The V_In defect in lanthanum indium sulfide (LaInS3) in Pnma, No. 62 (in the growth that favours it most) was studied in r2SCAN with HSE06 band edges (remark: further charges may be stable), where its formation energy with Fermi level in mid gap equals 1.21 eV.